Calculated properties

PBEsol run on Ni3Pd3GeSi2 in P-6, ε_biax = +2.4% in the (0001) plane finished: relative change in the (0001) interplanar spacing = -3.590 %
r2SCAN run on Ti3Ta5C4 in P3m1, -1% biaxial strain in the (0001) plane finished: relative change in the (0001) interplanar spacing = 0.555 %
PBE+D3(BJ) run on ordered In0.25Ga0.75Te in P3m1, ε_biax = +4.5% in the (0001) plane finished: relative change in the (0001) interplanar spacing = -2.689 %
PBE run on ordered Hf1.5Zr0.5NbN3 in P3m1, ε_biax = -2% in the (0001) plane finished: relative change in the (0001) interplanar spacing = 1.972 %
PBEsol run on AlGaNAs in P3m1, ε_biax = -3% in the (0001) plane finished: relative change in the (0001) interplanar spacing = 1.831 %
r2SCAN run on AlBP2 in P3m1, ε_biax = +1% in the (0001) plane finished: relative change in the (0001) interplanar spacing = -0.279 %
r2SCAN+D3(BJ) run on ordered Hf0.5Ti0.5S2 in P-3m1, ε_biax = -1% in the (0001) plane finished: relative change in the (0001) interplanar spacing = 0.423 %
PBE+D3(BJ) run on MoSeTe in P63mc, +1.6% biaxial strain in the (0001) plane finished: relative change in the (0001) interplanar spacing = -0.679 %
LDA run on TiMo3N4 in P-3m1, +2% biaxial strain in the (0001) plane finished: relative change in the (0001) interplanar spacing = -1.091 %
PBEsol run on AgCrS2 in R3m, -1.5% biaxial strain in the (0001) plane finished: relative change in the (0001) interplanar spacing = 1.206 %
PBE run on AlB2-type HoB2, ε_biax = -2% in the (0001) plane finished: relative change in the (0001) interplanar spacing = 0.861 %
PBE run on 2H-GaCuO2, ε_biax = -0.8% in the (0001) plane finished: relative change in the (0001) interplanar spacing = 0.329 %